1. the gas-phase reaction Cu(nacnac)(C2Me2) → Cu(nacnac) + butyne, C2Me2: 2-butyne, butyne: 2-butyne, nacnac: N,N'-dimethyl-2,4-pentanediiminato: a collision-limit estimate on r²SCAN-D4//PBE0-D3(BJ) (remark: not checked against measurements) log10 k<sub>∞</sub> (s⁻¹), upper bound, 200 °C 2.3, log10 k<sub>∞</sub> (s⁻¹), upper bound, 300 °C 5.2, log10 k<sub>∞</sub> (s⁻¹), upper bound, 400 °C 7.1
2. gas-phase reaction Zn(CF3)Cl → Zn(CF3) + Cl: a collision-limit estimate on r²SCAN-D4//PBE0-D3(BJ) (remark: not checked against measurements) log10 k<sub>∞</sub> (s⁻¹), upper bound, 200 °C -31.0, log10 k<sub>∞</sub> (s⁻¹), upper bound, 300 °C -22.6, log10 k<sub>∞</sub> (s⁻¹), upper bound, 400 °C -16.7